Simulation summary

We ran LDA on PBEsol geometries on antisite disorder in RuAl (Pm-3m) (long-range order parameter 0.51, where 1 is ordered and 0 random) (remark: run without spin, though such a defect may be magnetic) and found that its electronic density of states at the Fermi energy, N(EF) is 0.60 states/(eV atom) and its energy per atom relative to the perfect crystal is 0.261 eV atom⁻¹. We ran DFT (r2SCAN) on a free-standing (11-20) slab, 0.95 nm thick, of ruthenium (P63/mmc) (thickness of 7 atomic planes) (remark: magnetic here, unlike the bulk, perhaps spuriously; functionals differ widely on its moments) and found that its electronic density of states at the Fermi energy, N(EF) is 1.13 states/(eV atom). We ran r2SCAN on PBEsol geometries on randomly placed P atoms on Mo sites in Mo (Im-3m) (6.0 per 100 lattice sites) and found that its electronic density of states at the Fermi energy, N(EF) is 0.56 states/(eV atom). When randomly placed Si atoms on Ta sites in TaN (Fm-3m) (5.8 per 100 lattice sites, or 12% of the Ta sites) is calculated with LDA on PBEsol geometries (remark: the perfect host distorts too; many defects may have changed form on relaxing), the electronic density of states at the Fermi energy, N(EF) is 0.28 states/(eV atom). When a free-standing 0.46 nm thick (111) film of W (Im-3m) (5 atomic layers) is calculated with PBEsol + non-self-consistent spin-orbit coupling on rescaled r2SCAN geometries, the electronic density of states at the Fermi energy, N(EF) is 0.627 states/(eV atom). We ran DFT (PBEsol) on a random distribution of platinum vacancies in diplatinum silicide (I4/mmm) (Pt-site fraction 9%, overall site fraction 6.1/100) (remark: even the perfect host changes shape in PBEsol, so it may not keep this structure) and found that its electronic density of states at the Fermi energy, N(EF) is 0.30 states/(eV atom). When a random distribution of H on the C sublattice of tungsten carbide (P-6m2) (C-site fraction 6%, overall site fraction 2.9/100) is calculated with LDA on PBEsol geometries, the electronic density of states at the Fermi energy, N(EF) is 0.25 states/(eV atom). We ran PBEsol on rescaled r2SCAN geometries on a free-standing (111) slab, 3.07 nm thick, of cobalt disilicide (Fm-3m) (30 atomic layers, Si termination top and bottom, bulk-truncated d12(Si–Co) = 0.77 Å, ordered O adatoms (8.2 nm⁻²) on the top face only) and found that its N(EF) per atom of the conductor is 0.396 states/(eV atom). When O atoms randomly occupying interstitial sites in rhodium aluminide (Pm-3m) (concentration of 2.8 per 100 host sites) is calculated with DFT (PBEsol), the electronic density of states at the Fermi energy, N(EF) is 0.24 states/(eV atom). We ran LDA on PBEsol geometries on a random distribution of B on the Si sublattice of titanium disilicide (Fddd) (Si-site fraction 9%, overall site fraction 6.2/100) and found that its electronic density of states at the Fermi energy, N(EF) is 0.42 states/(eV atom). We ran PBEsol + non-self-consistent spin-orbit coupling on rescaled r2SCAN geometries on a free-standing (110) slab, 0.44 nm thick, of gold (Fm-3m) (thickness of 3 atomic planes) and found that its electronic density of states at the Fermi energy, N(EF) is 0.349 states/(eV atom). When a random distribution of Si on the Ni sublattice of dinickel silicide (Pnma) (Ni-site fraction 5%, overall site fraction 3.1/100) is calculated with LDA on PBEsol geometries, the electronic density of states at the Fermi energy, N(EF) is 0.44 states/(eV atom). When a suspended 1.55 nm diameter [110]-oriented nanowire of scandium trialuminide (Pm-3m) (64 atoms per unit cell, composition Al48Sc16) is calculated with PBEsol on rescaled r2SCAN geometries, the electronic density of states at the Fermi energy, N(EF) is 0.489 states/(eV atom). When a random distribution of Si on the W sublattice of pentatungsten trisilicide (I4/mcm) (W-site fraction 10%, overall site fraction 6.2/100) is calculated with DFT (PBEsol), the electronic density of states at the Fermi energy, N(EF) is 0.52 states/(eV atom). When a free-standing 0.64 nm thick (001) film of RhSi (Pnma) (8 atomic layers, both faces Si-terminated and cut 0.93 Å above the next Rh layer) is calculated with DFT (r2SCAN), the electronic density of states at the Fermi energy, N(EF) is 0.504 states/(eV atom). When a free-standing 0.79 nm diameter [2-1-10] nanowire of VSi2 (P6222) (18 atoms per repeat, as V6Si12) is calculated with PBEsol on rescaled r2SCAN geometries (remark: partly reconstructed from the ideal cut; functionals differ widely on its moments), the electronic density of states at the Fermi energy, N(EF) is 0.420 states/(eV atom). We ran PBEsol + non-self-consistent spin-orbit coupling on rescaled r2SCAN geometries on a free-standing 1.83 nm thick (100) film of ZrN (Fm-3m) (8 atomic layers) and found that its electronic density of states at the Fermi energy, N(EF) is 0.310 states/(eV atom). When a suspended 1.06 nm diameter [100]-oriented nanowire of tungsten disilicide (I4/mmm) (21 atoms per unit cell, composition W7Si14) is calculated with DFT (r2SCAN) (remark: magnetic here, unlike the bulk, perhaps spuriously; functionals differ widely on its moments; its moments gain little, and may vanish with more k-points), the electronic density of states at the Fermi energy, N(EF) is 0.509 states/(eV atom). We ran DFT (PBEsol) on a random distribution of B on the N sublattice of hafnium nitride (Fm-3m) (N-site fraction 24%, overall site fraction 12.0/100) and found that its electronic density of states at the Fermi energy, N(EF) is 0.25 states/(eV atom). When a suspended 0.42 nm diameter [110]-oriented nanowire of niobium phosphide (I41md) (4 atoms per unit cell, composition Nb2P2) is calculated with PBEsol on rescaled r2SCAN geometries (remark: the relaxation wasn't fully converged), the electronic density of states at the Fermi energy, N(EF) is 0.710 states/(eV atom). When randomly placed Si atoms on Co sites in CoSi (P213) (3.1 per 100 lattice sites, or 6% of the Co sites) is calculated with r2SCAN on PBEsol geometries, the electronic density of states at the Fermi energy, N(EF) is 0.37 states/(eV atom). We ran RPBE on rescaled r2SCAN geometries on a free-standing (001) slab, 0.62 nm thick, of Ru2Si (Pnma) (slab of 10 atomic layers cleaved to leave Si 0.24 Å above the underlying Ru plane on each face) and found that its electronic density of states at the Fermi energy, N(EF) is 0.714 states/(eV atom). We ran RPBE on rescaled r2SCAN geometries on a suspended 0.49 nm diameter [110]-oriented nanowire of titanium nitride (Fm-3m) (6 atoms per unit cell, composition Ti3N3) and found that its electronic density of states at the Fermi energy, N(EF) is 0.481 states/(eV atom). We ran PBEsol + non-self-consistent spin-orbit coupling on rescaled r2SCAN geometries on a free-standing 0.8 nm diameter [100] nanowire of TaAs (I41md) (10 atoms per repeat, as Ta5As5) and found that its electronic density of states at the Fermi energy, N(EF) is 0.158 states/(eV atom). We ran DFT (PBEsol) on a random distribution of Ir on the Si sublattice of iridium monosilicide (Pnma) (Si-site fraction 6%, overall site fraction 3.0/100) (remark: a cell changed shape, which a film might not allow) and found that its electronic density of states at the Fermi energy, N(EF) is 0.39 states/(eV atom). When a free-standing 0.54 nm thick (100) film of Cu (Fm-3m) (3 atomic layers) is calculated with DFT (r2SCAN), the electronic density of states at the Fermi energy, N(EF) is 0.322 states/(eV atom). We ran LDA on PBEsol geometries on a random distribution of carbon vacancies in titanium carbide (Fm-3m) (C-site fraction 24%, overall site fraction 12.0/100) and found that its electronic density of states at the Fermi energy, N(EF) is 0.39 states/(eV atom). We ran PBEsol on rescaled r2SCAN geometries on a suspended 0.77 nm diameter [110]-oriented nanowire of tantalum phosphide (I41md) (14 atoms per unit cell, composition Ta7P7) (remark: partly reconstructed from the ideal cut) and found that its electronic density of states at the Fermi energy, N(EF) is 0.589 states/(eV atom). We ran DFT (r2SCAN) on a free-standing (10-10) slab, 0.84 nm thick, of molybdenum phosphide (P-6m2) (non-symmetric slab, 6 layers of atoms, phosphorus-terminated upper face decorated with ordered fluorine adatoms at an areal density of 9.7 nm⁻²) and found that its N(EF) per atom of the conductor is 0.665 states/(eV atom). We ran RPBE on rescaled r2SCAN geometries on a suspended 1.53 nm diameter [2-1-10]-oriented nanowire of osmium (P63/mmc) (36 atoms per period) and found that its electronic density of states at the Fermi energy, N(EF) is 1.18 states/(eV atom). When a random distribution of Co on the Al sublattice of cobalt aluminide (Pm-3m) (24% of Al sites or 11.8 defects per 100 total sites, initial magnetic moments parallel) is calculated with LDA on PBEsol geometries, the electronic density of states at the Fermi energy, N(EF) is 0.99 states/(eV atom). When a random distribution of Sc on the Al sublattice of ScAl (Pm-3m) (Al-site fraction 12%, overall site fraction 6.1/100) is calculated with DFT (PBEsol) (remark: run without spin, though such a defect may be magnetic), the electronic density of states at the Fermi energy, N(EF) is 0.75 states/(eV atom).